Calculated properties

HfTaS2Se2 (Pm, monoclinic), biaxially strained by +1.5% in the (100) plane by PBE+D3(BJ) -> distance from Se to its farthest first-shell neighbor 2.674 angstrom, ε⊥ (normal to the (100) plane) -0.567 %